Within r2SCAN + SOC, Co1 Mn1 Nb1 Ti1 [P4mm] is found to have a magnetic anisotropy constant of -0.11 MJ/m³ and a magnetic anisotropy energy of -0.037 meV per magnetic atom.
Mg5 Y1 [P4/mmm] was studied in r2SCAN, where its Neel temperature equals 73 K, its mean field temperature equals 157 K and its Curie Weiss temperature equals 155 K.
A Mn-on-Cu substitution in Cu1 La1 Se2 [P21/c] (in the growth that favours it most) was studied in r2SCAN with HSE06 band edges (remark: further charges may be stable), where its formation energy with Fermi level in mid gap equals 0.96 eV.
K1 O8 S2 V1 [R-3] was studied in r2SCAN + SOC, where its magnetic anisotropy constant equals -0.11 MJ/m³ and its magnetic anisotropy energy equals -0.11 meV per magnetic atom.
Ba on the Ag site in Ag1 Ba1 O9 P3 [P212121] (in the growth that favours it most) was studied in r2SCAN with HSE06 band edges, where its formation energy with Fermi level at valence band top (charge +1) equals -0.56 eV and its formation energy with Fermi level at valence band top (charge -1) equals 6.27 eV.
A Nb-on-Hf substitution in Hf2 N2 S1 [Immm] (in the growth that favours it most) was studied in r2SCAN with HSE06 band edges (remark: further charges may be stable), where its formation energy with Fermi level in mid gap equals 0.57 eV.
Au6 Ba12 Sn1 [Im-3] was studied in r2SCAN, where its quadrupole coupling size (Au) equals 302 MHz, its highest NQR line (Au) equals 170 MHz, its field gradient Vzz (Sn) equals -0.45 ×10²¹ V/m² and its field gradient's asymmetry (Sn) equals 0.34.
Within r2SCAN + SOC, hole transport in margarite-2M1 (CaAl4Si2O10(OH)2) (remark: The holes are so heavy that they may hop rather than move in bands, which the calculation assumes) is found to have a Seebeck coefficient at 600 K (doping 1e+18 per cm³) of 814 μV/K, a Seebeck coefficient at 600 K (doping 1e+19 per cm³) of 616 μV/K, a Seebeck coefficient at 600 K (doping 1e+20 per cm³) of 417 μV/K and a Seebeck coefficient at 600 K (doping 1e+21 per cm³) of 215 μV/K.
Holes in Lu2Hf2O7 [C2/m] was studied in HSE06 + SOC, where its Seebeck coefficient at 900 K (doping 1e+18 per cm³) equals 820 μV/K, its Seebeck coefficient at 900 K (doping 1e+19 per cm³) equals 622 μV/K, its Seebeck coefficient at 900 K (doping 1e+20 per cm³) equals 425 μV/K and its Seebeck coefficient at 900 K (doping 1e+21 per cm³) equals 235 μV/K.
Within r2SCAN, the PdH/Si(110) interface is found to have an interface energy of -1.57 J/m².
Sr2AlSiP [P21/m] was studied in HSE06 + SOC, where its undoped Seebeck coefficient (third, 900 K) equals -47 μV/K.
CrFe14Ir [Cmmm] was studied in r2SCAN, where its quadrupole coupling size (Ir) equals 322 MHz and its highest NQR line (Ir) equals 162 MHz.
Hole transport in Ag1 F6 In1 Zn1 [P-31c] was studied in r2SCAN + SOC (remark: The holes are so heavy that they may hop rather than move in bands, which the calculation assumes), where its highest power factor over relaxation time (300 K) equals 16 ×10¹⁰ W/(m K² s).
Ni1 Pt2 Y2 [Immm] was studied in r2SCAN, where its field gradient Vzz (Pt) equals 37.5 ×10²¹ V/m² and its field gradient's asymmetry (Pt) equals 0.41.
Within r2SCAN+rVV10 shifted to the HSE06 gap, Br3 Cl2 Cs6 [C2/m] is found to have a calculated onset above band gap of 0.20 eV, an onset of direct absorption at 10 per μm of 0.94 eV, a direct absorption at 589 nm of 5.0 per μm and an efficiency of an ideal solar cell 0.5 μm thick by direct absorption of 14.6 %.
CsV(SO4)2 [P-3] was studied in r2SCAN + SOC, where its magnetic anisotropy constant equals -0.097 MJ/m³ and its magnetic anisotropy energy equals -0.11 meV per magnetic atom.
Within r2SCAN, the 193Ir Mössbauer parameters of Ge1 Ir1 Mn2 [P4/mmm] is found to have a quadrupole splitting (Ir) of -4.23 mm/s, a field gradient Vzz (Ir) of -26.9 ×10²¹ V/m² and a field gradient's asymmetry (Ir) of 0.34.
Ag(111) on CaAl4O7(11-1) was studied in r2SCAN+rVV10 (remark: this method failed a lab check: work of separation), where its work of separation equals 0.63 J/m².
AuVS2 [P63/mmc] was studied in HSE06, where its calculated least direct gap equals 0.51 eV.
Within r2SCAN shifted to the HSE06 gap + SOC, B1 Cl2 Cs1 F4 Pb1 [P-4m2] is found to have an onset of direct absorption at 10 per μm of 4.05 eV.
Within r2SCAN, Mn1 Ti1 [Fd-3m] is found to have an energy above hull of 16 meV/atom, a cohesive energy of 4.06 eV/atom, a states at Fermi level of 0.88 per eV per atom, an unenhanced Sommerfeld coefficient of 4.16 mJ/(mol K²) and a density of 5.30 g/cm³.
The 197Au Mössbauer parameters of Au1 Fr1 O2 [Cmcm] was studied in r2SCAN+rVV10, where its quadrupole splitting (Au) equals -1.67 mm/s, its field gradient Vzz (Au) equals -14.6 ×10²¹ V/m² and its field gradient's asymmetry (Au) equals 0.72.
Fe1 Ge2 [C2/m] was studied in r2SCAN + SOC, where its orbital moments (spins along b, Fe) equals 0.041 μB and its orbital moments (spins along [−0.37 0 1], Fe) equals 0.040 μB.
C1 Fe1 Y1 [P42/mmc] was studied in r2SCAN, where its field gradient's asymmetry (Y) equals 0.14, its field gradient's asymmetry (Fe) equals 0.06 and its field gradient's asymmetry (C) equals 0.19.
Within r2SCAN, IrZn4 [C2/c] is found to have a field gradient Vzz (Ir) of 9.26 ×10²¹ V/m², a field gradient's asymmetry (Ir) of 0.83, a quadrupole coupling size (Ir) of 183 MHz and a highest NQR line (Ir) of 101 MHz.
Within r2SCAN, Ag1 Bi1 Mo2 O8 [I-4] is found to have a rms displacement along one axis at 298 K (Ag) of 0.111 Å, a rms displacement along one axis at 298 K (Bi) of 0.100 Å, a rms displacement along one axis at 298 K (Mo) of 0.085 Å and a rms displacement along one axis at 298 K (O) of 0.111 Å.
The 193Ir Mössbauer parameters of Ba1 Ga2 Ir1 Mg1 [P4/mmm] was studied in r2SCAN, where its quadrupole splitting (Ir) equals 0.92 mm/s, its field gradient Vzz (Ir) equals 5.97 ×10²¹ V/m² and its field gradient's asymmetry (Ir) equals 0.00.
Os1 Pt3 Si4 Th2 [P-4m2] was studied in r2SCAN, where its field gradient Vzz (Os) equals -30.9 ×10²¹ V/m² and its field gradient's asymmetry (Os) equals 0.00.
Ir3 La2 Pt1 Sn4 [P-4m2] was studied in r2SCAN, where its field gradient Vzz (Pt) equals 4.37 ×10²¹ V/m² and its field gradient's asymmetry (Pt) equals 0.00.
Within r2SCAN, the 193Ir Mössbauer parameters of Ir2 Pt4 V5 [Pbam] is found to have a quadrupole splitting (Ir) of -0.97 mm/s, a field gradient Vzz (Ir) of -5.92 ×10²¹ V/m² and a field gradient's asymmetry (Ir) of 0.62.
Within r2SCAN+rVV10 shifted to the HSE06 gap, Co1 Cr1 Rb2 S4 [Fddd] is found to have a refractive index at long wavelengths of 2.63, an electronic permittivity of 7.13, a refractive index at 589 nm of 2.73, a birefringence at long wavelengths of 0.957, a birefringence at 589 nm of 1.342 and an onset of direct absorption at 1 per μm of 0.96 eV.
Au1 Nb4 P2 S20 [C2/c] was studied in HSE06, where its calculated least direct gap equals 0.32 eV.